DFT results

[LDA] MnAl2O4 spinel [Fd-3m]: maximum site-projected spin moment = 4.694 Bohr magnetons; vs experiment: ordered moment 3.91 μB (cubic, for Mn, 4.2 K)
[r2SCAN] Ag2Cr9O19 [C2/m]: maximum site-projected spin moment = 2.550 Bohr magnetons
[PBE] ZrCrMn [Amm2]: maximum site-projected spin moment = 1.120 Bohr magnetons
[r2SCAN] CdMnO2 [C2/m]: maximum site-projected spin moment = 4.482 Bohr magnetons
[r2SCAN] tetragonal CdMnS2 [I-42d]: maximum site-projected spin moment = 4.279 Bohr magnetons
[PBEsol] orthorhombic CeLaZn4 [Imm2]: maximum site-projected spin moment = 0.329 Bohr magnetons
[r2SCAN] monoclinic AgV2TiF11 [C2/m]: maximum site-projected spin moment = 1.830 Bohr magnetons
[r2SCAN] tetragonal KMn2Nb3O10 [P4/mmm]: maximum site-projected spin moment = 4.620 Bohr magnetons
[r2SCAN] LiLa2FeO6 [R-3], -1.2% biaxial strain in the (0001) plane: maximum site-projected spin moment = 2.529 Bohr magnetons, E_strained − E_unstrained = 2.822 meV per atom, direction-averaged in-plane stress σip (positive for tension) = -2.994 GPa
[HSE06] monoclinic VLiI2F [P2/m]: maximum site-projected spin moment = 2.143 Bohr magnetons
[HSE06] BaSrDyTaO6 [F-43m]: maximum site-projected spin moment = 4.907 Bohr magnetons
[HSE06] Pb2TiRuO6 [I4/m]: maximum site-projected spin moment = 1.149 Bohr magnetons